| Compound | Symmetry | Case | Theory | Remark | Result | experiment |
|---|---|---|---|---|---|---|
| NaLiNb2O4 | P-6m2 | 2 + 2 superlattice | PET-MAD-S 1.6 (machine-learned potential) | - | shear modulus (Hill average) 93.58 GPa; Young's modulus (Hill average) 228.3 GPa; Poisson's ratio (Hill average) 0.220; longitudinal speed of sound in a polycrystal 6.781 km/s; transverse speed of sound in a polycrystal 4.064 km/s; elastic Debye temperature 616.3 K | - |
| Zr-Pd compound ZrPd2 | I4/mmm | in the TiPd2 lattice | WC | doubtful | mean Fermi velocity 4.073 10⁵ m/s | - |
| CuAu-I-type MnPd | - | - | MS-PBEl | - | density of states within about 0.4 eV of the Fermi level 0.353 states/eV per atom; largest spin moment on one atom 4.076 μB | MnPd (CuAuI type, P4/mmm): ordered moment 4.4 μB (for Mn, 298 K, neutron diffraction) |
| Mo-Nb-Al compound MoNbAl6 | Cmmm | - | r²SCAN | - | density 4.756 g/cm³; mean distance to the nearest neighbour 2.687 Å; lattice constant a 5.382 Å; lattice constant b 8.451 Å; lattice constant c 5.385 Å; mean distance from the Mo site to its 12 nearest neighbours 2.792 Å | - |